First-principles data

orthorhombic TaGeAs in Pnma, orthorhombic by Meep, on r²SCAN => wire-grid extinction ratio at 365 nm 54.8 dB, wire-grid transmittance at 365 nm 57 %
half-Heusler ZrNiGe in F-43m, cubic, gap: HSE06, wavelength: 365, period: 100, width: 30, height: 150 by an index that was given by hand (remark: with an index that was given by hand) => wire-grid extinction ratio at 365 nm 61.1 dB, wire-grid transmittance at 365 nm 58 %, film's refractive index n at 365 nm 4.00, film's extinction coefficient k at 365 nm 2.38
Ca3Mg2Al4Si4As2 in C2/m by Meep, on r²SCAN with the gap of HSE06 => wire-grid extinction ratio at 365 nm 58.8 dB, wire-grid transmittance at 365 nm 58 %
orthorhombic ordered Hg0.5Cd0.5As2 in C2221, orthorhombic by Meep, on r²SCAN+rVV10 with the gap of HSE06 => wire-grid extinction ratio at 365 nm 40.6 dB, wire-grid transmittance at 365 nm 62 %